First-principles data

bare W(110), reaction C7H5O* + H2O → benzaldehyde + OH* at a full inhibitor layer of benzaldehyde (bound by benzaldehyde → C7H5O* + ½ H2; 2.0 per nm²), 1.48 nm² cell, gas at 10 Pa
functional: transition-state theory on rev-vdW-DF2//r2SCAN+rVV10
remark: r2SCAN+rVV10 missed its lab check on layers' densities and losses
log10 of the reverse rate constant in s⁻¹ (250 °C): 1.7
Arrhenius activation energy of desorption of the gaseous product (250 °C): 4.37 eV
log10 of the rate constant of desorption of the gaseous product in s⁻¹ (250 °C): -21.3
log10 of the reaction probability per collision (250 °C): -26.7

clean Ru(0001) surface, reaction HfCl4 → HfCl3* + Cl* at a full inhibitor layer of benzaldehyde (bound by benzaldehyde → C7H5O* + ½ H2; 2.5 per nm²), less one molecule per cell,, lateral cell area 1.57 nm², under 10 Pa of gas
functional: transition-state theory on r2SCAN+rVV10
remark: not checked against measurements; an unconfirmed saddle; other bonds change too; the inhibitors move aside, over an unknown barrier; with estimated vibrations
log10 of the reverse rate constant in s⁻¹ (250 °C): 2.0

bare TiN(100), reaction [C6H6N]* + Zr(NMe2)4 → NMe2* + [C6H6N]Zr(NMe2)3* (Zr(NMe2)4 = tetrakis(dimethylamido)zirconium) at a full inhibitor layer of aniline (bound by aniline → C6H6N* + ½ H2; 4.5 per nm²), less one molecule per cell,, 1.78 nm² cell, gas at 10 Pa
functional: transition-state theory on r2SCAN+rVV10
remark: not checked against measurements; a product has no bond to the surface, and might desorb; an unconfirmed saddle; other bonds change too; with estimated vibrations
log10 of the reverse rate constant in s⁻¹ (250 °C): 5.3

amorphous HfO2 surface with an OH density of 6.7 nm⁻², reaction [C5H9O2]* + Hf(NMe2)4 → NMe2* + [C5H9O2]Hf(NMe2)3* (Hf(NMe2)4 = tetrakis(dimethylamido)hafnium) at a full inhibitor layer of pivalic acid (bound by tBuCOOH + OH* → C5H9O2* + H2O; 3.3 per nm²), lateral cell area 1.19 nm², under 10 Pa of gas
functional: transition-state theory on rev-vdW-DF2//r2SCAN+rVV10
remark: not checked against measurements; a chelated product may be lower; a higher saddle may lie on the way; a product has no bond to the surface, and might desorb; an unconfirmed saddle; one patch of a glass that a learned potential made; with estimated vibrations
log10 of the reverse rate constant in s⁻¹ (250 °C): 1.2